Calculated properties

formula & space group & system & method & result \\
\hline
orthorhombic CaHfO3 & Pnma & - & r²SCAN & magnetic moment 0.0 μB per atom \\
Y3N2 & Fddd & - & r²SCAN+D4 & mass per unit volume 5.40 g/cm³; energy relative to competing phases 57 meV/atom; density of states at the Fermi level 0.40 per eV per atom \\
ZrWSi & Pnma & (210) surface plane & GGA-PBEsol & surface energy σ 2.4 J m⁻² \\
SrRu3O9 & P6/mmm & - & r²SCAN & bulk modulus B 185 GPa \\
YFe2Al & Pmma & - & r²SCAN & atomic volume 17 Å^3/atom \\
Y2InSe & P63/mmc & (10-10) surface & r²SCAN & r²SCAN adsorption energy E_ads of molecularly adsorbed NH3 -1.02 eV \\
CaGa2O4 & P21/c & Co on Ga's site & the study of a defect (r²SCAN, against HSE06's band edges) & energy of formation of the defect with the Fermi energy at the gap centre, in the growth limit that favours it 0.79 eV \\
Mg8ZnBe7Te16 & I-4 & - & HSEsol & magnetic moment 0.0 μB per atom \\
TaGa2 & Cmcm & (131) surface plane & the study of adsorption in BEEF-vdW (on RPBE's structures) & standard deviation of the hydrogen adsorption energy over the BEEF-vdW ensemble 0.06 eV \\
CsBiSiS4 & P21/c & - & HSE & calculated minimum direct energy gap 3.37 eV \\
BeSnSb2 & I-42d & - & HSE & calculated minimum direct energy gap 0.79 eV; calculated band-gap energy (incl. SOC) 0.33 eV \\
VCr & Pm-3m & NSP calculation & r²SCAN & ΔH_f 0.1 eV per atom \\